DFT results

Task: estimate the PET-OMAD-S (machine-learned potential) result for a neutral Cu-on-P antisite (CuP) in CuSrP in No. 194 (pure-element reservoirs, 24-atom supercell).
Answer: E_form 3.22 eV

Task: estimate the PBEsol result for a neutral F-site vacancy (VF) in Ta₂F in No. 69 (36-site supercell, μ_Ta at the Ta-rich limit).
Answer: E_form 2.53 eV

Task: estimate the LDA result for a neutral O interstitial in Cr2Se3 in R-3 (30-atom cell, Se-rich) (remark: doubtful: it includes the strain energy of another functional's geometry).
Answer: E_form -0.89 eV

Q: What does SevenNet-l3i5 (machine-learned potential) give for a neutral O-site vacancy (VO) (2-fold site) in HfCdO₃ in No. 155 (pure-element reservoirs, 30-atom supercell)?
A: The E_form is 5.18 eV.

Task: estimate the PBEsol result for a neutral Sb-site vacancy (VSb) in HfSrSb₂ in No. 166 (pure-element reservoirs, 28-atom supercell).
Answer: E_form 2.89 eV

Task: estimate the PET-OMat-S (machine-learned potential) result for neutral Li at an interstitial site (Liᵢ) in TiZrPb₂O₆ in No. 99 (pure-element reservoirs, 30-atom supercell).
Answer: E_form -0.51 eV

Task: estimate the MACE-MPA-0 (machine-learned potential) result for a neutral In-site vacancy (VIn) in B1 InN (32-site supercell, μ_N at the N-rich limit).
Answer: E_form 2.53 eV

Q: What does PBE give for a neutral Mo-on-W antisite (MoW) in MoW₂Si₆ in No. 21 (pure-element reservoirs, 36-atom supercell) (remark: doubtful: it includes the strain energy of another functional's geometry)?
A: The E_form is -0.58 eV.

Task: estimate the MACE-MPA-0 (machine-learned potential) result for a neutral Al-site vacancy (VAl) in AlInN₂ in No. 156 (pure-element reservoirs, 36-atom supercell).
Answer: E_form 7.95 eV

Q: What does PBE give for a neutral native N interstitial (Nᵢ) in WC-type TaN (36-site supercell, μ_N at the N-rich limit) (remark: doubtful: it includes the strain energy of another functional's geometry)?
A: The E_form is 5.02 eV.

Task: estimate the PBEsol result for a neutral S-site vacancy (VS) in Ge₃SSeTe in No. 156 (pure-element reservoirs, 24-atom supercell).
Answer: E_form 2.36 eV

Q: What does LDA give for a neutral native C interstitial (Cᵢ) in ScBC in No. 194 (pure-element reservoirs, 24-atom supercell) (remark: doubtful: it includes the strain energy of another functional's geometry)?
A: The E_form is 5.01 eV.

Task: estimate the PBE+D4 result for a neutral In-on-As antisite (InAs) (next to 1 Al and 3 In) in AlGaInAs₃ in No. 156 (pure-element reservoirs, 24-atom supercell) (remark: doubtful).
Answer: E_form 2.07 eV

Q: What does MS2 give for a neutral Ge-site vacancy (VGe) (next to 1 Ge and 3 Si) in SiGe in No. 156 (32-site supercell, μ_Ge at the Ge-rich limit) (remark: doubtful: it includes the strain energy of another functional's geometry)?
A: The E_form is 3.55 eV.

Task: estimate the PBE result for a neutral W-site vacancy (VW) (site 3 of 3) in W₅HfN₆ in No. 162 (pure-element reservoirs, 36-atom supercell).
Answer: E_form -1.17 eV

Q: What does LDA give for a neutral Ta-site vacancy (VTa) in WTaN₂ in No. 44 (pure-element reservoirs, 32-atom supercell) (remark: doubtful: it includes the strain energy of another functional's geometry)?
A: The E_form is 0.85 eV.

Q: What does r2SCAN+rVV10 give for a neutral Zr vacancy (site 1 of 2) in Ba4Zr3SnO12 in P4/mmm (40-atom cell, from the pure elements) (remark: doubtful: it includes the strain energy of another functional's geometry)?
A: The E_form is 17.96 eV.

Task: estimate the LDA result for a neutral Pt-site vacancy (VPt) (site 2 of 3) in Pt₃S₂Se₄ in No. 156 (pure-element reservoirs, 36-atom supercell) (remark: doubtful: it includes the strain energy of another functional's geometry).
Answer: E_form 2.88 eV

Q: What does PET-MAD-S 1.6 (machine-learned potential) give for a neutral N-site vacancy (VN) (next to 3 In and 3 Sc) in In₂Sc₂YN₅ in No. 160 (pure-element reservoirs, 30-atom supercell)?
A: The E_form is 2.42 eV.

Task: estimate the PET-OMat-S (machine-learned potential) result for a neutral N-site vacancy (VN) (site 1 of 4) in GeSi₂N₄ in No. 11 (pure-element reservoirs, 28-atom supercell).
Answer: E_form 3.84 eV

Q: What does PET-MAD-S 1.6 (machine-learned potential) give for a neutral native Pd interstitial (Pdᵢ) in PdTeSe in No. 156 (pure-element reservoirs, 27-atom supercell)?
A: The E_form is 0.05 eV.

Task: estimate the PET-MAD-S 1.6 (machine-learned potential) result for a neutral N-site vacancy (VN) (site 1 of 2) in β-Ta₂N (27-site supercell, μ_N at the N-rich limit).
Answer: E_form 3.23 eV

Task: estimate the rSCAN result for a neutral P-site vacancy (VP) (site 1 of 3) in Al₂PAs in No. 6 (pure-element reservoirs, 24-atom supercell) (remark: doubtful: it includes the strain energy of another functional's geometry).
Answer: E_form 4.59 eV

Task: estimate the PET-OMat-S (machine-learned potential) result for neutral Li at an interstitial site (Liᵢ) in WSiC₂ in No. 156 (pure-element reservoirs, 32-atom supercell).
Answer: E_form 0.72 eV

Task: estimate the PET-OMat-S (machine-learned potential) result for a neutral native Li interstitial (Liᵢ) in α-Li₃N (32-site supercell, μ_Li at the Li-rich limit).
Answer: E_form 0.59 eV

Task: estimate the PBE+D3 result for a neutral Cl-site vacancy (VCl) in Cd₂PCl in No. 160 (pure-element reservoirs, 28-atom supercell) (remark: doubtful: it includes the strain energy of another functional's geometry).
Answer: E_form 2.45 eV

Task: estimate the r2SCAN result for a neutral Al vacancy in Cu3Al in Pmmn (32-atom cell, Al-rich).
Answer: E_form 2.03 eV

Task: estimate the PBE result for a neutral native Sn interstitial (Snᵢ) in SnSrP in No. 129 (pure-element reservoirs, 24-atom supercell) (remark: doubtful: it includes the strain energy of another functional's geometry).
Answer: E_form 2.32 eV

Task: estimate the AM05 result for a neutral P vacancy in zinc-blende GaP in F-43m (32-atom cell, Ga-rich) (remark: doubtful: it includes the strain energy of another functional's geometry).
Answer: E_form 2.79 eV

Q: What does RPBE give for a neutral Na-site vacancy (VNa) (site 2 of 2) in NaO in No. 189 (36-site supercell, μ_Na at the Na-rich limit) (remark: doubtful: it includes the strain energy of another functional's geometry)?
A: The E_form is 2.06 eV.

Task: estimate the revPBE result for a neutral H interstitial in HfSnGe2O8 in I-4 (24-atom cell, from the pure elements).
Answer: E_form 1.15 eV

Task: estimate the PET-OMat-S (machine-learned potential) result for a neutral Ge-site vacancy (VGe) (site 2 of 2) in Pt₄Ti₄Ge₃Si in No. 38 (pure-element reservoirs, 24-atom supercell).
Answer: E_form 3.46 eV